Calculated properties

Q: What does r2SCAN give for LuMnGa (Amm2)?
A: The volume per atom is 19.4 Å³ per atom.

Q: What does HSE06 give for Sr2NbMoO6 (P21/c)?
A: The theoretical energy band gap is 1.12 eV.

Task: estimate the r2SCAN result for PdTiF8 (C2).
Answer: density ρ 4.05 g/cc, E_hull (compound itself excluded from the hull) 11 meV/atom and atomization energy per atom 4.06 eV/atom

Task: estimate the r2SCAN result for Cs2NbSbO6 (C2/m).
Answer: volume per atom 17.8 Å³ per atom

Task: estimate the r2SCAN result for OsBeSi (Fdd2).
Answer: enthalpy of formation -0.52 eV/atom

Q: What does r2SCAN+rVV10 give for CrOsBr8 (C2)?
A: The enthalpy of formation is -0.51 eV/atom.

Task: estimate the r2SCAN result for Li4GeO4 (P-421c).
Answer: density ρ 3.29 g/cc, E_hull (compound itself excluded from the hull) 80 meV/atom and atomization energy per atom 4.46 eV/atom

Task: estimate the r2SCAN+rVV10 result for Bi3Ni4S3 (P21/m).
Answer: theoretical energy band gap 0.00 eV